Computed values

formula; space group; case; functional; calculated band gap [eV]
tetragonal Ni7Ge2Si; I4/mmm; (100) surface plane, 7.2 Å film; DFT-HSE06; 0.0
cubic Ca2Rh6B; Fm-3m; (111) surface plane, 18.7 Å film; DFT-r2SCAN; 0.0